With r²SCAN+rVV10, we obtain for CaCl₂F₂ in C2/m, monoclinic an electron effective mass of 2.70 m_e.
With DFT (r2SCAN), we obtain for LaCu₄As₂ in P4₂/mnm, tetragonal a volume per atom of 16 Å³ per atom.